DFT results

Task: estimate the HSE06-D3(BJ)//r²SCAN+rVV10 with a CCSD(T) cluster correction result for the etch step (*O)SiF3 + NH3(g) → *OH + SiF3(NH2)(g) (NH3 breaking the last Si-O back bond; once the site has reacted with 2 HF) on amorphous SiO2 with 4.1 OH per nm² (at the Si that starts bonded to F at 1.56, F at 1.57, F at 1.57 and O at 1.60 Å, whose 1.60 Å bond breaks, 1.45 nm² cell) (remark: r2SCAN+rVV10 missed its lab check on barriers; a higher saddle may lie on the way; one patch of a glass that a learned potential made; one site of one small amorphous model; the surface is metastable, as it has a lower form).
Answer: energy barrier from the adsorbed reactants to the transition state 1.78 eV, energy of the transition state with respect to the infinitely separated reactants 0.95 eV and backward barrier from the surface-bound products 0.84 eV